{"compound": "wurtzite AlN:In with 25% cation substitution and In columns running along the c axis", "system": "no applied stress, Al36In12N48 supercell, polarity inversion in 48 f.u. via the lowest-energy unconstrained route found", "method": "LDA", "remark": "not checked against measurements", "switching barrier [meV per formula unit]": 98.1}
{"compound": "polar orthorhombic (Pca21) ZrO2 with C on 3.12% of the cation sites", "system": "stress-free, single Zr31CO64 special quasirandom structure, lowest-barrier path found without constraints for polarization reversal in 32 formula units", "method": "PBEsol", "remark": "not checked against measurements", "switching barrier [meV per formula unit]": 61.5}
{"compound": "polar orthorhombic (Pca21) HfO2 with Ba on 3.12% of the cation sites and compensating vacancies on 1.56% of the O sites", "system": "(111) film at 0% biaxial strain, one quasi-random Hf31BaO63 cell, uniform polarization reversal through the tetragonal structure", "method": "LDA", "remark": "not checked against measurements; the tetragonal structure is distorted", "switching barrier [meV per formula unit]": 74.7, "energy of the reversed state relative to the start, with the dopants left in place [meV per formula unit]": 51.7, "spontaneous polarization (half the charge switched along c) [μC/cm²]": 51.6}
{"compound": "HfO2 (polar orthorhombic, Pca2_1) co-doped with Al on 12.5% and Ce on 6.25% of cation sites, with charge-compensating vacancies on 3.12% of the O sublattice", "system": "zero pressure, single Hf26Al4Ce2O62 SQS realization, uniform (no nucleation or domain walls) switching via Pbcm with through-plane O displacement past the cations", "method": "r²SCAN+rVV10", "remark": "not checked against measurements", "switching barrier [meV per formula unit]": 174.8, "energy of the reversed state relative to the start, with the dopants left in place [meV per formula unit]": 7.9, "spontaneous polarization (half the charge switched along c) [μC/cm²]": 81.1}
{"compound": "ZrO2 (polar orthorhombic, Pca2_1) co-doped with Gd on 6.25% and Ti on 3.12% of cation sites, with charge-compensating vacancies on 1.56% of the O sublattice", "system": "zero pressure, single Zr29Gd2TiO63 SQS realization, uniform (no nucleation or domain walls) switching via Pbcm with through-plane O displacement past the cations", "method": "LDA", "remark": "not checked against measurements", "switching barrier [meV per formula unit]": 123.0, "energy of the reversed state relative to the start, with the dopants left in place [meV per formula unit]": 6.3, "spontaneous polarization (half the charge switched along c) [μC/cm²]": 67.2}
{"compound": "wurtzite AlN with Sc on 16.7% of the cation sites", "system": "(0001) film at 0% biaxial strain, one quasi-random Al40Sc8N48 cell, uniform polarization reversal through the layered hexagonal structure", "method": "r²SCAN+rVV10", "remark": "not checked against measurements", "switching barrier [meV per formula unit]": 330.3, "energy of the reversed state relative to the start, with the dopants left in place [meV per formula unit]": 1.1}
{"compound": "wurtzite Al0.67Sc0.33N doped with 16.7% Ga on the cation sites", "system": "(0001) layer under equibiaxial strain of +3%, one Al24Sc16Ga8N48 special quasi-random cell, domain-wall-free polarity inversion through the h-BN-like layered structure", "method": "LDA", "remark": "not checked against measurements", "switching barrier [meV per formula unit]": 70.4, "energy of the reversed state relative to the start, with the dopants left in place [meV per formula unit]": 3.1}
{"compound": "Pca2₁ HfO2 with 6.25% Sc on cation sites, compensated by vacancies on 1.56% of O sites", "system": "no applied stress, Hf30Sc2O63 quasirandom supercell (one configuration), homogeneous reversal via polar-spacer layer interchange", "method": "PBEsol", "remark": "not checked against measurements; another path to the same state is lower", "switching barrier [meV per formula unit]": 96.2}
{"compound": "wurtzite GaN doped with 4.17% Yb on the cation sites", "system": "stress-free, single Ga46Yb2N48 special quasirandom structure, lowest-barrier path found without constraints for polarization reversal in 48 formula units", "method": "PBEsol", "remark": "not checked against measurements", "switching barrier [meV per formula unit]": 107.1}
{"compound": "polar orthorhombic (Pca21) HfO2 with B on 12.5% of the cation sites and compensating vacancies on 3.12% of the O sites", "system": "stress-free, one quasi-random Hf28B4O62 cell, lowest unconstrained path found for polarization reversal in 32 formula units", "method": "LDA", "remark": "not checked against measurements; the saddle is unconfirmed", "switching barrier [meV per formula unit]": 49.1}
{"compound": "Pca2₁ Hf0.5Zr0.5O2 with 9.38% Pb on cation sites, compensated by vacancies on 4.69% of O sites", "system": "zero pressure, single Zr15Hf14Pb3O61 SQS realization, uniform (no nucleation or domain walls) switching via Pbcm with through-plane O displacement past the cations", "method": "HSE06 on r²SCAN+rVV10 geometries", "remark": "not checked against measurements", "switching barrier [meV per formula unit]": 141.5}
{"compound": "wurtzite AlN doped with 16.7% Lu on the cation sites", "system": "(0001) film, biaxial strain ε = 0%, one Al40Lu8N48 quasirandom cell, lowest-lying unconstrained +P to −P path found, 48 f.u.", "method": "r²SCAN+rVV10", "remark": "not checked against measurements", "switching barrier [meV per formula unit]": 77.0}
{"compound": "wurtzite GaN doped with 33.3% Sc on the cation sites", "system": "(0001) layer under equibiaxial strain of +2%, one Ga32Sc16N48 special quasi-random cell, domain-wall-free polarity inversion through the h-BN-like layered structure", "method": "HSE06 on r²SCAN+rVV10 geometries", "remark": "not checked against measurements", "switching barrier [meV per formula unit]": 228.8}
{"compound": "polar orthorhombic (Pca21) ZrO2 with Te on 12.5% of the cation sites", "system": "unstressed, one Zr28Te4O64 SQS, uniform polarization inversion, polar → tetragonal → reversed polar", "method": "PBEsol", "remark": "not checked against measurements; the tetragonal structure is distorted", "switching barrier [meV per formula unit]": 77.6, "energy of the reversed state relative to the start, with the dopants left in place [meV per formula unit]": 1.7, "spontaneous polarization (half the charge switched along c) [μC/cm²]": 45.3}
{"compound": "wurtzite Zn0.67Mg0.33O with Y on 4.17% of the cation sites and compensating vacancies on 2.08% of the cation sites", "system": "stress-free, one quasi-random Zn29Mg16Y2O48 cell, uniform polarization reversal through the layered hexagonal structure", "method": "LDA", "remark": "not checked against measurements", "switching barrier [meV per formula unit]": 32.6, "energy of the reversed state relative to the start, with the dopants left in place [meV per formula unit]": 0.7}
{"compound": "wurtzite Al0.75Sc0.25N doped with 16.7% Y on the cation sites", "system": "(0001) layer under equibiaxial strain of -3%, one Al28Sc12Y8N48 special quasi-random cell, domain-wall-free polarity inversion through the h-BN-like layered structure", "method": "PBEsol", "remark": "not checked against measurements", "switching barrier [meV per formula unit]": 365.3, "energy of the reversed state relative to the start, with the dopants left in place [meV per formula unit]": -2.9}
{"compound": "polar orthorhombic (Pca21) Hf0.5Zr0.5O2 with Gd on 6.25% of the cation sites, Ti on 3.12% of the cation sites and compensating vacancies on 1.56% of the O sites", "system": "stress-free, one quasi-random Zr15Hf14Gd2TiO63 cell, uniform polarization reversal with oxygen crossing the cation planes, through Pbcm", "method": "HSE06 on r²SCAN+rVV10 geometries", "remark": "not checked against measurements", "switching barrier [meV per formula unit]": 161.7}
{"compound": "Pca2₁ ZrO2 with 3.12% Mg on cation sites, compensated by vacancies on 1.56% of O sites", "system": "(111) epitaxial film, biaxial strain of +2%, alloy modelled by one Zr31MgO63 SQS, spatially uniform switching by oxygen transit through the metal planes, via Pbcm", "method": "HSE06 on r²SCAN+rVV10 geometries", "remark": "not checked against measurements", "switching barrier [meV per formula unit]": 166.8}
{"compound": "polar orthorhombic (Pca21) HfO2 with Y on 6.25% of the cation sites, Ti on 3.12% of the cation sites and compensating vacancies on 1.56% of the O sites", "system": "stress-free, one quasi-random Hf29Y2TiO63 cell, lowest unconstrained path found for polarization reversal in 32 formula units", "method": "HSE06 on r²SCAN+rVV10 geometries", "remark": "not checked against measurements", "switching barrier [meV per formula unit]": 34.1}
{"compound": "polar orthorhombic (Pca21) Hf0.5Zr0.5O2 with Si on 6.25% of the cation sites", "system": "unstressed, one Hf15Zr15Si2O64 SQS, uniform polarization inversion, polar → tetragonal → reversed polar", "method": "HSE06 on r²SCAN+rVV10 geometries", "remark": "not checked against measurements; the path passes a structure below both polar states; the tetragonal structure is distorted", "switching barrier [meV per formula unit]": 13.4}
{"compound": "Ga/Nb co-substituted Pca2₁ ZrO2 (Ga on 3.12% of cation sites, Nb on 3.12% of cation sites)", "system": "zero pressure, single Zr30GaNbO64 SQS realization, uniform (no nucleation or domain walls) switching via Pbcm with through-plane O displacement past the cations", "method": "PBEsol", "remark": "not checked against measurements", "switching barrier [meV per formula unit]": 129.9, "energy of the reversed state relative to the start, with the dopants left in place [meV per formula unit]": -0.8, "spontaneous polarization (half the charge switched along c) [μC/cm²]": 69.0}
{"compound": "Pca2₁ Hf0.5Zr0.5O2 with 6.25% Y on cation sites, compensated by vacancies on 1.56% of O sites", "system": "uniform switching through the tetragonal structure, (111) film, ε_biax = -3%, one quasirandom Hf15Zr15Y2O63 cell", "method": "HSE06 on r²SCAN+rVV10 geometries", "remark": "not checked against measurements", "switching barrier [meV per formula unit]": 27.9}
{"compound": "Pca2₁ ZrO2 with 6.25% Al on cation sites, compensated by vacancies on 1.56% of O sites", "system": "(111) epitaxial film, biaxial strain of 0%, alloy modelled by one Zr30Al2O63 SQS, spatially uniform switching by oxygen transit through the metal planes, via Pbcm", "method": "HSE06 on r²SCAN+rVV10 geometries", "remark": "not checked against measurements", "switching barrier [meV per formula unit]": 161.9}
{"compound": "wurtzite AlN with Zn on 18.8% of the cation sites and compensating vacancies on 6.25% of the N sites", "system": "stress-free, one quasi-random Al39Zn9N45 cell, uniform polarization reversal through the layered hexagonal structure", "method": "HSE06 on r²SCAN+rVV10 geometries", "remark": "not checked against measurements", "switching barrier [meV per formula unit]": 181.0}